First-principles data

Compound & Space group & Case & Theory & Bond length N-O (the shortest at the defect) [Å] \\
\hline
monoclinic hafnium(IV) oxide & P2$_{1}$/c & nitrogen-tin pair (N$_\text{i}$–Sn$_\text{Hf}$), defect charge +1, C1 point symmetry & RPBE at r2SCAN's lattice & 1.467 \\